DFT results

- C2H7N3S2 (P-1, no. 2), pressure: 1 GPa: r2SCAN+rVV10 (remark: doubtful) direction-averaged hole mass mh (harmonic mean) 3.990 m_e
- CsLaSn2O6 (P4/mmm), -1% uniaxial strain along [001]: DFT (PBEsol) (remark: doubtful) direction-averaged hole mass mh (harmonic mean) 2.001 m_e